PBEsol ΔSCF on r2SCAN+rVV10 geometries gives an O atom (bonded to C and Ti; one of 4 alike) of intact adsorbed Ti(OEt)4 on α-cristobalite SiO2(101) slab with single (Q3) silanols at a coverage of 4.9 nm⁻² (coverage 0.61 per nm²) (remark: its lab check passed, but had no case like this) an O 1s BE (vs. E_vac of the adsorbate-free surface, one-point calibration to experiment) of 536.71 eV and an O 1s BE shift from the substrate signal of -1.23 eV.
HSE06 ΔSCF on r2SCAN+rVV10 geometries predicts that an O atom (bonded to H and C, and to Hf of the surface; donating an H bond to O) of intact adsorbed MeOH on clean (-111) face of HfO2 in the monoclinic phase (coverage 0.76 per nm²) (remark: its lab check passed, but had no case like this) has an O 1s BE (vs. E_vac of the adsorbate-free surface, one-point calibration to experiment) of 537.88 eV and an O 1s BE shift from the substrate signal of 2.39 eV.
PBEsol ΔSCF on r2SCAN+rVV10 geometries gives a surface O atom (bonded to H and 2 Al, and to Hf of the adsorbate; donating 2 H bonds to O; level with the adsorbate-free surface's top heavy atom; one of 3 alike) beside intact adsorbed HfCl4 on α-Al2O3 (0001) (hydroxylated, bridging OH: 15.3 nm⁻²) (coverage 0.73 per nm²) (remark: its lab check passed, but had no case like this) an O 1s BE (vs. E_vac of the adsorbate-free surface, one-point calibration to experiment) of 536.12 eV and an O 1s BE shift from the substrate signal of 1.78 eV.
r2SCAN ΔSCF on r2SCAN+rVV10 geometries gives an O atom (in a molecule with no bond to the surface; bonded to H and C; donating an H bond to O) of intact adsorbed HCOOH on (2×1)-reconstructed Si(100) surface with one Si–OH and one Si–H per dimer, all Si–OH on the same side of the row (coverage 0.85 per nm²) (remark: at best metastable, as a reacted form is lower; less sure, as electrons probably drifted into a level that the hole pulls down) an O 1s BE (vs. E_vac of the adsorbate-free surface, one-point calibration to experiment) of 538.34 eV.
HSE06 ΔSCF on r2SCAN+rVV10 geometries predicts that an O atom (in C5H7O2; bonded to C, and to Ga of the surface; one of 2 alike) of reacted acetylacetone (enol) (split into C5H7O2 (on Ga) and H (on O)) on bare β-Ga2O3 (010) surface (coverage 0.73 per nm²) (remark: its lab check passed, but had no case like this; the surface is metastable, as it has a lower form; other products may be lower) has an O 1s BE (vs. E_vac of the adsorbate-free surface, one-point calibration to experiment) of 538.28 eV and an O 1s BE shift from the substrate signal of 1.99 eV.
PBEsol ΔSCF on r2SCAN+rVV10 geometries gives a surface O atom (bonded to Ga and In, and to In of the adsorbate; 0.5 Å below the adsorbate-free surface's top heavy atom) beside the adsorbed product of the step O-H* + In(acac)3 → O-In(acac)2* + Hacac on amorphous InGaZnO4 surface at a coverage of 6.9 OH per nm² (coverage 0.86 per nm²) (remark: its lab check passed, but had no case like this; one small patch, and a learned potential made the glass; the surface is metastable, as it has a lower form; the product may have lower forms) an O 1s BE (vs. E_vac of the adsorbate-free surface, one-point calibration to experiment) of 534.84 eV and an O 1s BE shift from the substrate signal of 0.19 eV.
RPBE ΔSCF on r2SCAN+rVV10 geometries predicts that an O atom (in OH; bonded to H, and to 3 Ru of the surface) of reacted MeSO3H (split into CH3O2S (on Ru) and OH (on Ru)) on clean Ru(0001) (coverage 0.99 per nm²) (remark: its lab check passed, but had no case like this; other products may be lower) has an O 1s binding energy (referenced to the Fermi level, calibrated to one measured line) of 531.41 eV.